Computed values

vdW-DF2 run on hexagonal ScLa3Ge3(11-20) surface (#187), thickness t = 11.7 Å finished: density of states within about 0.2 eV of the Fermi energy = 0.679 states/eV per atom
LDA run on LuScSbBi (R3m) finished: density of states within about 0.2 eV of the Fermi energy = 0.183 states/eV per atom, mean magnitude of the group velocity on the Fermi surface = 6.587 10⁵ m/s
PBE run on monoclinic HfVS4 (#10) finished: density of states within about 0.2 eV of the Fermi energy = 0.440 states/eV per atom, spin polarization near the Fermi level = 89.49 %, maximum site-projected spin moment = 1.314 μB
PBEsol run on h-Al2Ti(010) surface, thickness t = 12.2 Å finished: density of states within about 0.2 eV of the Fermi energy = 0.467 states/eV per atom